When the reaction Cl* + H* → HCl(g) (recombinative desorption) at neighbouring atoms of two dimers in one row (Si-Cl and Si-H) on Ge(001) 2×1 surface with the first layer replaced by Si, without co-adsorbates (2.56 nm² cell) is calculated with rev-vdW-DF2//r²SCAN+rVV10 (remark: not checked against measurements; a state with two lone dangling bonds may have a lower, spin-polarized form), the reaction energy ΔEr to the isolated products is 2.27 eV, the energy of reaction to the adsorbed products (desorption not included) is 1.94 eV and the energy required to desorb the gaseous product is 0.34 eV.
We ran LAK on r²SCAN geometries on a Zn atom (bonded to 4 O; 2.50 Å from the defect) at interstitial H (charge -1; as a hydroxyl; nearest metals Zn at 2.5 Å, Zn at 2.5 Å, Zn at 2.5 Å, Zn at 2.6 Å and Zn at 3.1 Å) in In-Ga-Zn oxide (amorphous, 1:1:4 metal atomic ratio) (remark: such values missed their lab check; a learned potential made the glass; metals trap two of the electrons, and in HSE06 such forms are almost never as stable as charge +1) and found that its QCC C_Q for Zn-67 is -16.4 MHz.
We ran r²SCAN ΔSCF on r²SCAN+rVV10 geometries on a surface Ru atom (bonded to 9 Ru, and to C of the adsorbate; 1.2 Å below the adsorbate-free surface's top heavy atom) beside intact adsorbed thiophene on Ru(0001), with a quarter layer of O in hcp hollows (2×2) (coverage 0.99 per nm²) (remark: its lab check passed, but had no case like this; partly dissociated, with a bond stretched by over 18%; a bond of the surface opens) and found that its Ru 3d5/2 core-level binding energy (CLBE, Fermi-level reference, aligned to one measured peak) is 279.57 eV, its Ru 3d5/2 core-level shift with respect to the substrate line is -0.42 eV, its Ru 3d5/2 initial-state shift vs. the substrate line is -0.39 eV and its final-state relaxation term in BE(Ru 3d5/2) − BE(substrate Ru 3d5/2) is -0.03 eV.
When the (N_O–Va_O) defect complex in monoclinic InGaZnO₄ (space group P2/m, monoclinic) (with its cations ordered, on the O site with 2 Ga + 2 Zn neighbours at a mean 1.99 Å and the O site with 2 Ga + 2 Zn neighbours at a mean 1.99 Å, net spin 1 μB at charge +2 and 0 μB at charge +1, in a metastable form at charge +2) is calculated with DD-r²SCAN (remark: the pair isn't bound at some charges; such values missed their lab check), the PL band width W(0 K) for electron capture by the +2 state is 0.50 eV.
We ran r²SCAN+rVV10 on the reaction O-H* + Hf(MeCp)2Me(OMe) → O-Hf(MeCp)2(OMe)* + CH4 (Hf(MeCp)2Me(OMe) = methoxo(methyl)bis(methylcyclopentadienyl)hafnium) on amorphous Al₂O₃ with 7.2×10¹⁴ OH/cm² (2.22 nm² cell) (remark: not checked against measurements; one patch of a glass that a learned potential made; the slab has a lower form) and found that its ΔEr for forming the adsorbed products from the non-interacting reactants is -2.69 eV, its energy of the separated products relative to the separated reactants is -2.42 eV and its energy of desorption of the volatile product is 0.27 eV.
When the reaction Co(EtCp)* + H* → Co* + EtCpH* on Al/Co-terminated CoAl(110) (EtCpH: 1-ethylcyclopentadiene) is calculated with harmonic transition-state theory on r²SCAN+rVV10//rev-vdW-DF2 (remark: the same calculation in rev-vdW-DF2 missed its lab check on barriers; the energy of spin polarization is rev-vdW-DF2's; may be too high, as its change with spin is borrowed; the saddle is only one stage's, and another may be higher; DFT didn't follow the whole path; the slab's lower magnetic state isn't used), the 200 °C forward rate constant per site at unit coverages, log10(k/s⁻¹) is -12.4, the 300 °C forward rate constant per site at unit coverages, log10(k/s⁻¹) is -8.3 and the 400 °C forward rate constant per site at unit coverages, log10(k/s⁻¹) is -5.4.
We ran PBE0-D3(BJ)//ωB97X-D3(BJ) on the gas-phase dissociative electron attachment e⁻ + SiOI2 → SiOI + I⁻ (remark: not checked against measurements) and found that its thermochemical threshold at 0 K is -0.25 eV.
We ran ωB97M-V//PBE0-D3(BJ) on the gas-phase reaction Zr(OtBu)4 + H2O → Zr(OH)(OtBu)3 + tBuOH (remark: not checked against measurements; the saddle lies below the separated products; the reactants first form a complex; the barrier from the reactants' complex may be much higher) and found that its single-step enthalpy barrier at 298 K from separated reactants is -13.2 kJ mol⁻¹, its single-step Gibbs energy of the transition state relative to separated reactants at 298 K and 1 bar is 47 kJ mol⁻¹, its single-step Gibbs energy of the transition state relative to separated reactants at 500 K and 1 bar is 88 kJ mol⁻¹ and its single-step Gibbs energy of the transition state relative to separated reactants at 700 K and 1 bar is 128 kJ mol⁻¹.
When SiH₂I₂ + Al(CH₃)₃ → SiH₂ICH₃ + Al(CH₃)₂I (gas-phase ligand exchange) is calculated with CCSD(T)//ωB97X-D3(BJ) (remark: not checked against measurements; its basis overbinds saddles with such heavy atoms, so the barrier is probably too low), the ΔH‡ (298 K, singlet path, vs. separated reactants) is 71.2 kJ mol⁻¹.
When gaseous SiMe3(NCO) (name: (isocyanato)trimethylsilane) is calculated with r²SCAN-D4//ωB97X-D3(BJ) (remark: not checked against measurements; the ion is at best metastable), the anion vertical detachment energy is 1.15 eV.
We ran ωB97X-D3(BJ) on the TS of the addition reaction MoOF₄(g) + SiH₄(g) → Mo(SiH₃)(OH)F₄(g) (singlet path) and found that its imaginary frequency magnitude is 1424 cm⁻¹, its r(Mo–H) for the extra bond linking the two reactants is 1.89 Å, its MBO of the extra Mo–H bond between the two reactants is 0.24 and its Σq_Hirshfeld (atoms of reactant 1) is -0.17 e.
We ran RPBE on r²SCAN geometries on Au on N's site in Ta2N (space group P-31m) (the lowest of the inequivalent sites, rich limits set by the pure elements or spontaneous vacancies, ignoring other compounds) (remark: not checked against measurements) and found that its solution energy of Au under Ta-rich conditions, relative to bulk Au is 5.65 eV and its solution energy of Au under N-rich conditions, relative to bulk Au is 8.00 eV.
We ran r²SCAN+rVV10 on the reaction RuO4 → RuO3* + O* at a full inhibitor layer of HCOOH (bound by HCOOH → CHO2* + ½ H2; 6.7 per nm²) on bare copper(111) (1.48 nm² cell) (remark: not checked against measurements; a surface atom is drawn up, over an unknown barrier; the inhibitors move aside, over an unknown barrier) and found that its ΔEr for forming the adsorbed products from the non-interacting reactants is -0.90 eV.
We ran HSE on a Sn_Ga center in CuAu-ordered Ga₀.₅Al₀.₅As (space group P4̄m2, tetragonal) (an ordered alloy, with the pure elements as reservoirs) (remark: not checked against measurements) and found that its midgap formation energy is 1.03 eV, its q minimizing the formation energy E_f(q) at EF = Eg/2 above the VBM is 1 e and its E_form at the VBM (q = +1) is 0.11 eV.
When OH⁻-induced splitting of Si(CH₃)₃-NHSiH₃ (SiCN model cluster) at its Si–N bond under aqueous conditions (3 further explicit waters, etchant at 1 mol/L, associative path) is calculated with LC-ωPBE-D3(BJ)/SMD//B3LYP-D4 (remark: this method missed its lab check), the ΔGRC relative to isolated reactants (T = 25 °C) is 29.9 kJ mol⁻¹, the ΔG‡(TS1) vs. separated reactants (Si–O formation, 25 °C) is 88.3 kJ mol⁻¹, the Gibbs energy of the addition intermediate at 25 °C measured from the isolated reactants is 84.1 kJ mol⁻¹, the Gibbs free energy of TS2 (Si–N bond cleavage with H transfer) relative to the separated reactants at 25 °C is 101.3 kJ mol⁻¹ and the G(product complex) − G(separated reactants) at 25 °C is -5.8 kJ mol⁻¹.
When the etch step (*CH2)SiF2(CH3) + HF(g) → *CH3 + SiF3(CH3)(g) (HF breaking the last Si-C back bond) on (101) surface of α-cristobalite SiO₂ with a single-silanol density of 4.9 nm⁻² (1.63 nm² cell) is calculated with r²SCAN+rVV10, the HOMO level of the slab before the etch step (E_vac = 0) is -8.06 eV, the LUMO level of the slab before the etch step (E_vac = 0) is -1.51 eV, the change in outward dipole moment per cell from the initial surface to the transition state is -0.23 e Å and the Hirshfeld charge of the reacting C in the TS is -0.21 e.